formula; system; method; remark; pre-reaction coadsorption energy of the two molecules (negative values indicate binding) [eV]; reaction energy from separated reactants to separated products [eV]; reaction energy from separated reactants to adsorbed products [eV]; E_des of the gaseous product [eV]
Si0.5Ge0.5(100), with OH on each dimer's Si and H on its Ge, on alternate sides of the row; etch step (*Ge)(*GeH)(*Si)Si(OH) + H2O(g) + H2O(g) → (*Ge)(*Si)Si(OH)2 + *GeH2 + H2O(g) (H2O breaking the Si-Ge dimer bond, with a second H2O as the proton's relay), at the Si that starts bonded to O at 1.66, Si at 2.36, Ge at 2.40 and Ge at 2.46 Å, whose 2.46 Å bond breaks, 1.22 nm² cell; rev-vdW-DF2//r2SCAN+rVV10; "not checked against measurements; one random arrangement of the alloy"; -1.23; -0.95; -1.54; 0.59